compound  case  method  remark  switching barrier [meV per 4-atom cell]
monolayer SnS in the SnS-type structure  biaxial strain ε = +1%, uniform polarization switching, fixed cell  DFT (r2SCAN)  not checked against measurements  182.59
monolayer of GeSe isostructural with SnS  at +2% strain along the armchair axis with the other axis held, uniform polarization reversal at fixed lattice  r2SCAN+rVV10  not checked against measurements; the gap closes away from the polar form, so it's sensitive to the k-mesh  457.26
monolayer of SnSe isostructural with SnS  uniform polarization reversal at fixed lattice  r2SCAN+rVV10  not checked against measurements  66.63